DFT results

Crystal & Case & Method & Remark & Result \\
\hline
freestanding (-101)-oriented monoclinic Hf0.5Zr0.5O2 (P21/c) thin film with a thickness of 8 cation layers & alternating Hf and Zr planes, 2 O per surface per 35 Å² cell replaced by 2 F each & r2SCAN+rVV10 & not checked against measurements & mean cation Bader charge in cation layer 1 (counted from the surface, mean of both faces) 2.72 e; mean cation Bader charge in cation layer 2 (counted from the surface, mean of both faces) 2.67 e; mean cation Bader charge in cation layer 3 (counted from the surface, mean of both faces) 2.66 e; mean cation Bader charge in cation layer 4 (counted from the surface, mean of both faces) 2.66 e \\
unsupported 6-cation-layer (010) slab cleaved from ferroelectric o-ZrO2 (Pca21) & bare 1×2 slab, polar axis along c & r2SCAN+rVV10 & not checked against measurements & mean cation Bader charge in cation layer 1 (counted from the face with the higher vacuum level) 2.60 e; mean cation Bader charge in cation layer 2 (counted from the face with the higher vacuum level) 2.67 e; mean cation Bader charge in cation layer 3 (counted from the face with the higher vacuum level) 2.68 e; mean cation Bader charge in cation layer 4 (counted from the face with the higher vacuum level) 2.68 e; mean cation Bader charge in cation layer 5 (counted from the face with the higher vacuum level) 2.67 e; mean cation Bader charge in cation layer 6 (counted from the face with the higher vacuum level) 2.58 e \\